Simulation summary

ordered In0.125Ga0.625Al0.25As (#6) / DFT (PBE) (remark: doubtful: it includes the strain energy of another functional's geometry) / alloy formation enthalpy from the Pm parent compounds Ga3AlAs4 and In3AlAs4 6.375 meV per atom
ordered In0.375Ga0.375Al0.25As (#6) / DFT (PBE) (remark: doubtful: it includes the strain energy of another functional's geometry) / alloy formation enthalpy from the Pm parent compounds Ga3AlAs4 and In3AlAs4 7.030 meV per atom